tetragonal Ac1 Au2 Cd4(310) surface (No. 139) | r²SCAN | work function: 3.63 eV
NiAs-type IrSn(20-21) surface | r²SCAN | work function: 4.44 eV
monoclinic C5 Nb5 Zr1(010) surface (No. 12) | r²SCAN | work function: 3.59 eV
hexagonal Cu8 Sn4 Sr3(11-20) surface (No. 186) | r²SCAN | work function: 3.07 eV
cubic B6 Ga3 Ni20(100) surface (No. 225), NM calculation | RPBE | work function: 4.53 eV
AcSn5 (Immm), (114) surface | r²SCAN | work function: 3.62 eV
monoclinic Ge1 Mn1 Pa1(100) surface (No. 12), NM calculation | r²SCAN | work function: 3.66 eV
tetragonal B3 Ni5(102) surface (No. 140), NM calculation | r²SCAN | work function: 5.11 eV